According to DFT (LDA), Zr2SSeTe2 in P3m1 (at 1.5 GPa) has a density of states N(E) averaged over approximately EF ± 0.2 eV of 0.299 states/eV per atom.
According to DFT (r2SCAN), rock-salt BiSe has a density of states N(E) averaged over approximately EF ± 0.2 eV of 0.746 states/eV per atom and an average Fermi velocity of 9.936 10⁵ m/s.